formula; symmetry; functional; cell volume per atom [Å³ per atom]
Sn4Zn3MgCa2; P-4m2, no. 115; r²SCAN; 24
Ca5Si2As2; Cmce; r2SCAN+rVV10; 26
FeCa2O4; Pbam, no. 55; r2SCAN+U; 12
RhNiSrGe2; P4/nmm, no. 129; r²SCAN; 18
EuPa2O6; P-3m1; r²SCAN; 14
CoCe2BaN4; Cmcm, no. 63; r²SCAN; 16
ZrU2Li2S6; C2/m, no. 12; r²SCAN; 23
Sn3InNi4La2; P-4m2, no. 115; r²SCAN; 20
Ac6BiO12; R-3; r²SCAN; 18
Ga2VNb; P4/mmm, no. 123; r²SCAN; 15
ordered Cd0.5Zn0.5Cl2; C2/m, no. 12; r2SCAN+rVV10; 23
Rh3CoV2; Cmmm, no. 65; r²SCAN; 13